Q: What does RPBE//rev-vdW-DF2 give for the reaction Ir(CH2CHCHCH)(Cp)* → Ir(Cp)* + CH2CHCHCH* on Ir(100)?
A: The barrier height from the adsorbed reactant to the transition state is 0.33 eV.

Task: estimate the RPBE//rev-vdW-DF2 result for the reaction Rh(C2H4)2(Cp)* → Rh(C2H4)(Cp)* + C2H4* on Rh(111) precovered with 5.1 O per nm² (1.57 nm² cell) (remark: only an estimate, as no saddle converged).
Answer: barrier height from the adsorbed reactant to the transition state 1.81 eV and change in transition-state energy from the clean surface, with both energies relative to the gas 0.02 eV

Task: estimate the optB88-vdW//rev-vdW-DF2 result for Mo(C<sub>6</sub>H<sub>6</sub>)(CO)<sub>3</sub>* dissociation to Mo(C<sub>6</sub>H<sub>6</sub>)(CO)<sub>2</sub>* + CO* on CO-precovered Mo(110) (9.1 CO nm⁻²) (1.75 nm² cell) (remark: the same calculation in rev-vdW-DF2 missed its lab check on clean surfaces' barriers; the barrier may be too high, as the path starts above the reactants' lowest state).
Answer: barrier height from the adsorbed reactant to the transition state 1.93 eV and change in transition-state energy from the clean surface, with both energies relative to the gas 1.83 eV